Calculated properties

* Hf site occupied by Al in a stack of amorphous HfO$_{2}$ between two TaN(001) contacts with an extra 4.8 O per nm², 2.7 Å from the outermost electrode layer at interface 1, site with 1 N + 6 O nearest neighbours, areal density 8.0×10¹³ cm⁻²: PBEsol (remark: one site in one model) number of electrons donated to the metal gate by the defect, Bader partitioning -0.37, Bader effective charge of the Al atom (negative = electrons gained) 2.52 e
* interstitial F in a stack of amorphous SiO$_{2}$ between Ru(0001) electrodes with 1.1 more O per nm², 1.7 Å from the outermost electrode layer at interface 1, areal density 10.5×10¹³ cm⁻²: LAK (remark: one site in one model) number of electrons donated to the metal gate by the defect, Bader partitioning -0.67, Bader effective charge of the F atom (negative = electrons gained) -0.70 e
* N on O's site in a stack of amorphous Al2O3 between Mo(110) electrodes, 4.9 Å from the electrode's outer plane at interface 1, in the amorphous Al2O3, at a site bonded to 3 Al, 8.9×10¹³ per cm²: r2SCAN (remark: one site in one model) number of electrons donated to the metal gate by the defect, Bader partitioning -0.06, Bader effective charge of the N atom (negative = electrons gained) -2.40 e, shortest bond length of the N atom, to Al 1.76 Å
* V_O in a stack of (010) m-HfO$_{2}$ between W(110) electrodes, 1.3 Å from the outermost electrode layer at interface 2, site with 1 Hf + 3 W nearest neighbours, areal density 9.4×10¹³ cm⁻²: r2SCAN (remark: one site in one model) number of electrons donated to the metal gate by the defect, Bader partitioning 0.96, shortest W–W interatomic distance across the vacancy 2.71 Å